Relaxed structures from a DFT study of Ti on In's site at the P core of the 90° Shockley partial in InP (F-43m)

They can include metastable forms and reference structures, such as a clean host or a free molecule. Learned potentials proposed many of the starting structures, and made any amorphous part.

The defect in the dipole's cell (In287P288Ti, charge -1, net moment 2 μB), relaxed in r2SCAN:
576
Lattice="20.4103 -20.5032 0.021 22.9027 20.5032 -0.0398 0 0 16.707" pbc="T T T"
P 16.277 -14.095 0.012
In 18.696 -13.241 0.01
P 11.416 -10.668 0.025
P 21.138 -7.264 0.001
In 8.95 -6.366 0.018
In 23.549 -6.399 -0.002
In 30.707 -6.407 0.011
P 37.685 -3.926 -0.004
P 8.851 -3.812 0.016
P 23.7 -3.839 -0.005
In 3.96 -2.979 0.009
In 18.933 -2.986 -0.004
In 1.105 0.425 0.006
In 8.184 0.405 0.035
P 36.871 2.929 -0.001
P 22.074 2.989 -0.012
In 39.281 3.846 -0.022
In 17.377 3.901 -0.007
In 24.492 3.863 -0.013
P 17.44 6.444 0.003
P 24.6 6.419 -0.007
P 31.882 6.363 0.039
In 34.306 7.249 -0.003
In 19.831 7.283 -0.006
In 27.022 7.264 0.001
P 12.646 9.79 -0.017
P 19.839 9.833 0.001
P 27.053 9.826 -0.005
In 15.035 10.642 0.031
In 22.233 10.694 -0.01
In 29.472 10.684 0.009
P 29.439 13.247 -0.013
P 22.179 13.251 -0.015
In 17.372 14.032 -0.005
In 24.583 14.105 -0.02
P 24.451 16.661 -0.036
In 19.625 17.492 -0.031
P 3.531 -0.441 0.069
In 31.871 3.781 0.109
P 14.988 13.184 0.086
Ti 33.192 -3.009 0.246
In 14.546 0.593 0.195
P 33.943 -0.712 0.929
In 12.056 0.595 1.462
P 36.037 -0.605 1.8
P 12.754 -3.719 1.928
In 12.673 -6.297 2.031
In 29.682 -3.056 2.04
P 30.066 -0.5 2.007
In 25.396 0.441 1.988
In 40.844 0.443 2.049
P 11.425 3.038 2.012
In 6.754 3.896 2.032
In 13.786 3.942 2.045
In 9.065 7.284 2.027
P 17.619 -17.509 2.096
In 20.029 -16.651 2.098
P 19.911 -14.095 2.095
P 27.082 -14.06 2.065
In 15.027 -13.267 2.102
In 22.318 -13.241 2.091
P 15.036 -10.686 2.095
P 22.287 -10.684 2.087
P 29.45 -10.678 2.073
In 31.86 -9.886 2.082
In 10.215 -9.763 2.118
In 17.463 -9.824 2.096
In 24.688 -9.819 2.086
P 31.842 -7.354 2.082
P 17.518 -7.257 2.099
P 24.727 -7.264 2.082
P 10.231 -7.176 2.104
In 19.946 -6.404 2.091
In 27.13 -6.417 2.075
P 27.262 -3.86 2.063
P 5.22 -3.816 2.108
P 20.102 -3.844 2.095
In 36.481 -3.125 2.087
In 22.529 -2.969 2.078
In 7.644 -2.914 2.142
In 15.282 -2.928 2.058
P 15.908 -0.442 2.116
P 22.951 -0.428 2.057
In 4.782 0.43 2.133
In 18.281 0.425 2.105
P 4.39 2.977 2.072
P 18.508 2.982 2.081
P 25.712 2.991 2.062
In 35.54 3.713 2.087
In 28.171 3.819 2.072
In 20.901 3.853 2.081
P 35.508 6.317 2.073
P 21.005 6.411 2.084
P 28.244 6.39 2.083
P 13.84 6.475 2.079
In 30.679 7.237 2.134
In 16.243 7.267 2.091
In 23.406 7.28 2.084
P 16.241 9.811 2.111
P 23.435 9.839 2.082
P 30.706 9.821 2.098
In 18.63 10.665 2.091
In 25.846 10.698 2.082
P 18.578 13.215 2.089
P 25.81 13.259 2.073
In 20.962 14.087 2.075
In 28.226 14.127 2.078
P 20.831 16.642 2.059
In 23.217 17.51 2.052
P 22.841 20.057 2.051
In 34.206 -6.466 2.209
P 33.034 2.888 2.246
P 34.093 -3.928 2.312
P 7.236 -0.376 2.253
In 32.394 0.395 2.629
P 12.32 -0.419 3.854
In 28.844 0.417 4.033
In 37.105 0.435 3.994
In 26.115 -2.989 4.145
In 11.645 -2.884 4.088
P 26.453 -0.44 4.128
P 39.582 -0.436 4.079
P 14.923 2.972 4.118
P 7.874 3.105 4.142
In 39.286 3.841 4.139
In 10.265 3.94 4.111
P 10.256 6.481 4.117
P 24.434 16.648 4.144
In 19.621 17.524 4.132
P 21.225 -17.519 4.185
In 23.626 -16.661 4.185
P 16.278 -14.101 4.184
P 23.506 -14.106 4.18
In 18.697 -13.246 4.181
In 25.901 -13.25 4.171
P 11.42 -10.68 4.197
P 18.679 -10.685 4.178
P 25.856 -10.698 4.172
In 28.253 -9.867 4.164
In 13.834 -9.768 4.174
In 21.093 -9.83 4.176
P 21.144 -7.271 4.173
P 28.252 -7.327 4.169
P 13.861 -7.183 4.152
In 30.665 -6.58 4.176
In 16.312 -6.365 4.183
In 23.551 -6.401 4.167
In 9.03 -6.236 4.195
P 30.655 -4.059 4.156
P 37.685 -3.905 4.187
P 16.434 -3.802 4.189
P 23.702 -3.846 4.16
P 9.065 -3.63 4.2
In 3.935 -2.99 4.187
In 18.902 -2.965 4.177
P 3.537 -0.447 4.177
P 19.365 -0.434 4.233
In 1.132 0.432 4.156
In 14.717 0.4 4.192
In 21.796 0.436 4.174
P 29.36 2.943 4.185
P 22.09 2.988 4.163
P 36.851 2.98 4.162
In 17.311 3.832 4.16
In 24.509 3.855 4.153
P 31.88 6.348 4.245
P 17.407 6.39 4.177
P 24.617 6.419 4.164
In 34.309 7.234 4.166
In 12.653 7.292 4.165
In 19.802 7.25 4.17
In 27.037 7.279 4.167
P 12.638 9.83 4.169
P 19.825 9.806 4.174
P 27.08 9.85 4.166
In 15.042 10.634 4.2
In 22.22 10.678 4.17
In 29.502 10.733 4.176
P 15.011 13.173 4.241
P 22.17 13.235 4.162
P 29.508 13.315 4.161
In 17.384 14.048 4.183
In 24.572 14.093 4.158
In 31.856 3.763 4.331
In 8.359 0.587 4.382
In 32.953 -3.115 4.46
P 32.254 -0.635 5.123
In 10.845 0.588 5.651
P 30.176 -0.628 5.957
P 36.133 -0.496 6.141
In 29.593 -3.124 6.226
In 40.828 0.432 6.16
In 25.366 0.456 6.244
P 11.431 3.037 6.174
In 20.891 3.84 6.247
In 13.821 3.858 6.22
In 28.135 3.851 6.245
P 13.834 6.414 6.235
In 9.066 7.278 6.218
P 25.8 13.242 6.245
In 20.965 14.094 6.248
In 28.215 14.105 6.242
P 20.826 16.652 6.225
In 23.215 17.52 6.23
P 22.857 20.072 6.204
P 17.6 -17.517 6.27
In 20.016 -16.662 6.272
P 19.902 -14.103 6.273
P 27.081 -14.066 6.274
In 22.311 -13.251 6.269
In 15.07 -13.223 6.272
P 15.053 -10.655 6.259
P 22.278 -10.692 6.267
P 29.449 -10.68 6.257
In 31.854 -9.872 6.283
In 10.217 -9.767 6.284
In 17.48 -9.814 6.265
In 24.678 -9.829 6.257
P 17.532 -7.254 6.256
P 24.709 -7.275 6.26
P 31.844 -7.334 6.291
P 10.231 -7.179 6.28
In 19.957 -6.403 6.259
In 27.113 -6.448 6.259
In 12.671 -6.3 6.265
P 27.197 -3.896 6.255
P 5.199 -3.845 6.265
P 20.112 -3.848 6.252
P 12.742 -3.716 6.27
In 22.539 -2.978 6.25
In 36.503 -3.047 6.266
In 7.611 -2.921 6.266
In 15.249 -2.912 6.299
P 6.99 -0.433 6.316
P 22.957 -0.439 6.26
In 4.621 0.424 6.301
In 18.122 0.432 6.306
P 4.38 2.982 6.26
P 18.485 2.977 6.253
P 25.693 3.003 6.253
In 35.637 3.844 6.287
In 6.754 3.887 6.258
P 21 6.4 6.256
P 28.234 6.414 6.264
P 35.555 6.407 6.26
In 16.227 7.252 6.264
In 23.403 7.266 6.25
In 30.666 7.264 6.308
P 16.235 9.801 6.285
P 23.432 9.827 6.255
P 30.701 9.84 6.272
In 18.629 10.65 6.262
In 25.843 10.682 6.253
P 18.587 13.2 6.26
In 34.236 -6.522 6.357
P 15.661 -0.376 6.415
P 33.221 2.937 6.435
P 34.187 -3.981 6.479
In 33.844 0.452 6.817
P 10.574 -0.437 8.028
In 29.133 0.429 8.19
In 37.356 0.398 8.181
In 25.894 -13.202 8.346
P 25.873 -10.653 8.348
In 28.278 -9.819 8.343
P 13.894 -7.23 8.329
In 16.335 -6.396 8.35
P 37.688 -3.929 8.348
P 16.487 -3.842 8.344
P 23.698 -3.838 8.346
In 18.933 -2.986 8.346
In 26.107 -2.961 8.337
In 11.27 -2.904 8.26
P 19.366 -0.452 8.343
P 39.746 -0.454 8.289
P 26.641 -0.432 8.263
In 21.77 0.44 8.327
P 7.932 2.981 8.323
P 22.073 2.989 8.341
P 29.393 2.975 8.314
P 15.002 3.105 8.332
In 39.288 3.85 8.332
In 10.292 3.893 8.274
In 17.377 3.902 8.345
In 24.492 3.864 8.339
P 10.253 6.44 8.299
P 24.599 6.42 8.347
In 12.655 7.249 8.322
In 19.831 7.283 8.346
P 12.646 9.79 8.334
P 27.052 9.826 8.349
In 22.234 10.694 8.343
P 29.439 13.247 8.34
P 22.18 13.251 8.338
In 17.387 14.027 8.345
In 24.584 14.104 8.334
P 24.45 16.66 8.318
In 19.633 17.492 8.324
P 21.216 -17.522 8.363
In 23.613 -16.659 8.365
P 16.278 -14.092 8.366
P 23.51 -14.099 8.358
In 18.698 -13.239 8.363
P 11.416 -10.667 8.379
P 18.674 -10.677 8.359
In 13.842 -9.8 8.355
In 21.09 -9.824 8.355
P 21.138 -7.263 8.354
P 28.304 -7.265 8.35
In 8.95 -6.367 8.371
In 23.548 -6.399 8.35
In 30.706 -6.43 8.37
P 30.78 -3.865 8.357
P 8.851 -3.812 8.37
In 3.96 -2.979 8.362
P 3.534 -0.441 8.425
In 1.11 0.426 8.365
In 8.185 0.406 8.388
P 36.876 2.935 8.356
P 17.44 6.445 8.352
P 31.883 6.359 8.394
In 27.021 7.264 8.354
In 34.305 7.251 8.352
P 19.839 9.833 8.353
In 15.04 10.628 8.379
In 29.472 10.684 8.363
P 15.002 13.174 8.432
In 14.546 0.593 8.548
In 31.87 3.776 8.469
In 33.184 -3.088 8.637
P 33.931 -0.616 9.258
In 12.056 0.594 9.815
P 36.002 -0.633 10.107
P 12.754 -3.719 10.282
In 25.388 0.445 10.344
P 19.91 -14.096 10.449
P 27.081 -14.062 10.419
In 22.317 -13.242 10.445
P 15.035 -10.688 10.449
P 22.285 -10.685 10.441
P 29.447 -10.682 10.427
In 31.859 -9.899 10.438
In 17.462 -9.826 10.449
In 24.685 -9.822 10.44
P 31.843 -7.364 10.441
P 24.721 -7.267 10.437
In 19.944 -6.405 10.444
In 27.123 -6.422 10.435
In 12.673 -6.297 10.384
P 27.23 -3.864 10.424
P 20.098 -3.845 10.447
In 22.524 -2.969 10.428
In 29.631 -3.041 10.447
In 15.283 -2.928 10.411
P 30.055 -0.499 10.359
P 22.946 -0.428 10.41
In 40.84 0.444 10.405
P 4.39 2.976 10.427
P 11.425 3.037 10.365
P 18.507 2.983 10.434
P 25.71 2.993 10.415
In 35.539 3.714 10.442
In 28.168 3.821 10.428
In 6.754 3.895 10.385
In 13.787 3.941 10.398
In 20.9 3.853 10.435
P 35.506 6.316 10.428
P 21.004 6.411 10.437
P 28.243 6.391 10.437
P 13.84 6.473 10.431
In 9.064 7.281 10.381
In 16.245 7.263 10.443
In 23.405 7.279 10.437
P 23.434 9.839 10.435
In 18.632 10.662 10.444
In 25.845 10.697 10.436
P 18.581 13.213 10.444
P 25.809 13.259 10.427
In 20.965 14.086 10.43
In 28.225 14.127 10.432
P 20.831 16.641 10.416
In 23.218 17.509 10.407
P 22.837 20.056 10.406
P 17.62 -17.509 10.451
In 20.03 -16.651 10.453
In 15.026 -13.269 10.456
In 10.214 -9.763 10.473
P 17.517 -7.258 10.452
P 10.231 -7.176 10.458
P 5.221 -3.816 10.462
In 36.508 -3.149 10.456
In 7.645 -2.915 10.496
P 15.908 -0.442 10.469
In 4.784 0.43 10.488
In 18.281 0.425 10.459
In 30.677 7.237 10.488
P 16.243 9.806 10.463
P 30.705 9.821 10.451
In 34.225 -6.54 10.569
P 7.238 -0.377 10.607
P 33.031 2.882 10.609
P 34.159 -4.005 10.758
In 32.36 0.405 11.025
P 12.32 -0.419 12.207
In 11.645 -2.884 12.441
P 39.555 -0.44 12.42
In 28.838 0.418 12.397
In 37.065 0.414 12.371
P 21.226 -17.52 12.539
In 23.626 -16.662 12.539
P 16.272 -14.108 12.538
P 23.505 -14.108 12.533
In 18.692 -13.251 12.535
In 25.9 -13.252 12.525
P 18.675 -10.69 12.532
P 25.853 -10.701 12.526
In 28.251 -9.872 12.52
In 13.833 -9.769 12.529
In 21.089 -9.833 12.53
P 21.139 -7.274 12.527
P 28.248 -7.332 12.524
P 13.86 -7.184 12.506
In 30.663 -6.592 12.538
In 16.312 -6.366 12.537
In 23.545 -6.404 12.522
In 9.03 -6.236 12.549
P 30.643 -4.071 12.518
P 16.433 -3.803 12.543
P 23.685 -3.848 12.515
In 3.935 -2.991 12.54
In 18.902 -2.966 12.531
In 26.092 -2.986 12.507
P 3.537 -0.448 12.531
P 26.446 -0.44 12.481
In 1.131 0.431 12.51
In 14.717 0.4 12.546
In 21.794 0.435 12.53
P 29.357 2.943 12.539
P 14.923 2.972 12.471
P 22.088 2.987 12.517
P 36.842 2.964 12.513
P 7.874 3.103 12.496
In 17.311 3.832 12.515
In 39.279 3.832 12.492
In 10.265 3.937 12.464
In 24.507 3.855 12.508
P 17.406 6.39 12.532
P 24.616 6.419 12.518
P 10.255 6.478 12.471
In 34.307 7.232 12.523
In 12.653 7.287 12.519
In 19.801 7.25 12.525
In 27.036 7.279 12.521
P 12.639 9.823 12.524
P 19.824 9.806 12.529
P 27.079 9.85 12.519
In 22.219 10.677 12.524
In 29.501 10.733 12.53
P 22.17 13.234 12.518
P 29.508 13.315 12.514
In 17.386 14.043 12.539
In 24.571 14.092 12.513
P 24.435 16.648 12.498
In 19.624 17.523 12.493
P 11.419 -10.681 12.551
P 37.691 -3.907 12.563
P 9.066 -3.63 12.554
P 19.363 -0.434 12.587
P 31.877 6.348 12.598
In 15.048 10.612 12.561
P 15.023 13.146 12.611
In 8.36 0.586 12.737
In 31.854 3.763 12.699
In 32.939 -3.143 12.863
P 32.253 -0.645 13.496
In 10.845 0.587 14.006
P 30.166 -0.653 14.305
P 36.106 -0.515 14.512
In 40.812 0.428 14.509
P 11.431 3.036 14.528
P 17.596 -17.52 14.622
In 20.013 -16.664 14.625
P 19.899 -14.106 14.626
P 27.08 -14.069 14.627
In 22.308 -13.253 14.623
In 15.064 -13.231 14.627
P 15.05 -10.661 14.612
P 22.275 -10.695 14.621
P 29.448 -10.685 14.61
In 31.852 -9.878 14.638
In 10.217 -9.767 14.638
In 17.477 -9.818 14.619
In 24.675 -9.832 14.612
P 17.53 -7.257 14.61
P 24.704 -7.279 14.613
P 31.841 -7.346 14.646
P 10.231 -7.179 14.634
In 27.108 -6.452 14.616
In 19.954 -6.405 14.614
In 12.671 -6.3 14.618
P 27.18 -3.9 14.604
P 5.2 -3.845 14.619
P 20.109 -3.85 14.607
P 12.742 -3.716 14.623
In 29.585 -3.16 14.611
In 36.458 -3.07 14.633
In 22.534 -2.978 14.61
In 7.611 -2.922 14.62
P 22.957 -0.439 14.614
In 25.366 0.455 14.602
P 4.38 2.981 14.614
P 18.484 2.977 14.607
P 25.692 3.002 14.607
In 20.891 3.84 14.601
In 28.134 3.85 14.602
In 35.617 3.824 14.643
In 6.754 3.885 14.611
In 13.821 3.857 14.575
P 13.834 6.413 14.59
P 20.999 6.401 14.61
P 28.234 6.413 14.617
P 35.55 6.392 14.613
In 16.227 7.249 14.623
In 9.065 7.274 14.572
In 23.403 7.266 14.605
P 23.432 9.827 14.609
P 30.7 9.841 14.625
In 18.628 10.651 14.618
In 25.843 10.682 14.607
P 18.584 13.201 14.621
P 25.8 13.242 14.599
In 20.962 14.094 14.603
In 28.214 14.105 14.596
P 20.83 16.652 14.581
In 23.216 17.521 14.583
P 22.847 20.072 14.552
In 34.23 -6.513 14.706
In 15.25 -2.913 14.654
P 6.99 -0.434 14.67
In 4.621 0.423 14.654
In 18.122 0.431 14.661
In 30.665 7.266 14.661
P 16.236 9.797 14.651
P 15.66 -0.376 14.77
P 33.206 2.907 14.791
P 34.143 -3.991 14.896
In 33.816 0.408 15.257
P 10.574 -0.437 16.382
In 29.148 0.422 16.544
In 37.348 0.386 16.546
In 11.27 -2.904 16.614
P 39.745 -0.455 16.641
P 26.649 -0.435 16.614
In 10.292 3.893 16.628
P 21.215 -17.522 16.715
In 23.612 -16.659 16.717
P 23.509 -14.1 16.711
In 25.893 -13.202 16.7
P 18.674 -10.679 16.713
P 25.874 -10.653 16.701
In 13.842 -9.801 16.708
In 21.089 -9.824 16.709
In 28.279 -9.817 16.695
P 28.309 -7.266 16.7
P 13.895 -7.23 16.682
In 16.335 -6.396 16.704
P 30.874 -3.861 16.673
P 16.487 -3.842 16.698
In 26.112 -2.964 16.695
P 19.366 -0.452 16.697
In 21.771 0.439 16.682
P 7.932 2.981 16.677
P 29.394 2.971 16.666
P 15.002 3.105 16.687
P 10.253 6.44 16.653
In 12.655 7.251 16.677
